Computed values

crystal  symmetry  system  functional  calculated energy gap [eV]
Si3C  R3m  pressurized to 10 GPa  DFT-LDA  0.00